formula & system & functional & remark & Mo 3d5/2 core-level binding energy relative to EF (calibrated against one experimental peak) [eV] & Mo 3d5/2 CLS relative to the substrate component [eV] \\
\hline
clean Mo(110) & surface Mo atom (bonded to 10 Mo, and to C and Ga of the adsorbate; 0.1 Å above the adsorbate-free surface's top heavy atom; one of 3 alike) beside intact adsorbed GaMe3, θ = 0.89 nm⁻² & PBEsol ΔSCF on r²SCAN+rVV10 geometries & its lab check passed, but had no case like this; at best metastable, as a reacted form is lower & 227.77 & -0.13 \\